{"formula": "Pt2Si", "sg": "I4/mmm, #139", "case": "freestanding 0.63-nm-diameter nanowire oriented along the [100] direction, wire stoichiometry Pt5Si3, 8 atoms in the 1D unit cell", "xc": "RPBE on rescaled r2SCAN geometries", "remark": "partly reconstructed from the ideal cut", "broadened density of states at the Fermi level (EF in the band gap) [states/(eV atom)]": 0.255}
{"formula": "ZrN", "sg": "Fm-3m, #225", "case": "random distribution of Ti on the Zr sublattice, c = 12.0/100 per lattice site, or 24% relative to Zr sites only", "xc": "GGA-PBEsol", "g(EF), electronic density of states per atom at the Fermi level [states/(eV atom)]": 0.36}
{"formula": "CuAl2", "sg": "I4/mcm", "case": "randomly placed W atoms on Al sites, 2.9 per 100 lattice sites, or 4% of the Al sites", "xc": "r2SCAN on PBEsol geometries", "g(EF), electronic density of states per atom at the Fermi level [states/(eV atom)]": 0.33}
{"formula": "CoSi2", "sg": "Fm-3m, #225", "case": "random distribution of Co on the Si sublattice, defect site fraction 12.1/100 overall, 18% on Si sites, spin-polarized with FM initial guess", "xc": "GGA-PBEsol", "g(EF), electronic density of states per atom at the Fermi level [states/(eV atom)]": 0.61}